Computed values

formula & system & functional & remark & lower limit of log10 of the uptake rate on TiN(100) over that on SiO2 (150 °C) & lower limit of log10 of the uptake rate on TiN(100) over that on SiO2 (250 °C) & upper limit of log10 of the uptake rate on TiN(100) over that on SiO2 (150 °C) & upper limit of log10 of the uptake rate on TiN(100) over that on SiO2 (250 °C) \\
\hline
clean TiN(100) vs. a-SiO₂ with 4.1 OH/nm² & initial uptake of bis(cyclopentadienyl)dihydridomolybdenum after the inhibitor aniline (100 Pa; a full layer wherever it stays), precursor at 10 Pa & transition-state theory on optB88-vdW//r2SCAN+rVV10 (no better than guessing on published processes) & r2SCAN+rVV10 missed its lab check on sticking probabilities; first steps on ideal surfaces, not a film's selectivity; one patch of a glass that a learned potential made; the limits are for a further step that takes 1 s or no time; the slab has a lower form; this approach missed its lab check on selectivity; uptake on SiO2 may be too high; uptake on TiN(100) is rough & -50.3 & -40.4 & -47.3 & -38.4 \\